Simulation summary

- Ba₃La in #25: HSE06 electronic DOS in a window of about ±0.2 eV centered on the Fermi energy 1.392 states/eV per atom
- Ta2WNbP4 in P-6m2: HSE06 electronic DOS in a window of about ±0.2 eV centered on the Fermi energy 0.258 states/eV per atom
- Hf₃TiCN₃ in #107: MS1 electronic DOS in a window of about ±0.2 eV centered on the Fermi energy 0.283 states/eV per atom
- HfSeTe in #156, pressure: 3 GPa: BEEF-vdW electronic DOS in a window of about ±0.2 eV centered on the Fermi energy 0.246 states/eV per atom
- Mn5As in Cmmm: r2SCAN (remark: doubtful: it relaxed to a cell whose proportions differ from the given one's by over 8%) electronic DOS in a window of about ±0.2 eV centered on the Fermi energy 0.731 states/eV per atom, degree of spin polarisation around E_F -42.64 %, isotropic shear modulus μ (Hill approximation) 46.06 GPa, Young's modulus (Voigt–Reuss–Hill average) 110.3 GPa, largest atomic spin magnetic moment 4.077 μ_B, Poisson's ratio (Hill) 0.197
- Y₂Co₃Al in #166: HSE06 electronic DOS in a window of about ±0.2 eV centered on the Fermi energy 0.327 states/eV per atom
- InSnSb in #186, +2.4% uniaxial deformation along [0001]: r2SCAN electronic DOS in a window of about ±0.2 eV centered on the Fermi energy 0.396 states/eV per atom, strain energy per atom 2.247 meV atom⁻¹, σ_uniaxial (tensile > 0) 0.934 GPa
- ordered Nb₀.₂₅Ta₀.₇₅ in #131: HSE06 electronic DOS in a window of about ±0.2 eV centered on the Fermi energy 0.556 states/eV per atom, isotropic shear modulus μ (Hill approximation) 64.56 GPa, Young's modulus (Voigt–Reuss–Hill average) 175.1 GPa, elastic constant C11 316.3 GPa, elastic constant C12 134.5 GPa, elastic constant C13 168.3 GPa
- ScGe₂ in #63, +3.6% uniaxial deformation along [001]: r2SCAN electronic DOS in a window of about ±0.2 eV centered on the Fermi energy 0.369 states/eV per atom, strain energy per atom 11.29 meV atom⁻¹, σ_uniaxial (tensile > 0) 5.468 GPa
- Hf₂RhCu in #123: HISS electronic DOS in a window of about ±0.2 eV centered on the Fermi energy 0.691 states/eV per atom, mean Fermi velocity ⟨v_F⟩ 4.174 10⁵ m/s
- Pd₂AuAl in #123: HSE03 electronic DOS in a window of about ±0.2 eV centered on the Fermi energy 0.269 states/eV per atom, mean Fermi velocity ⟨v_F⟩ 9.682 10⁵ m/s
- YRhCuSi2 in I-4m2, on the lattice of YAuCuSi2: HSE06 electronic DOS in a window of about ±0.2 eV centered on the Fermi energy 0.519 states/eV per atom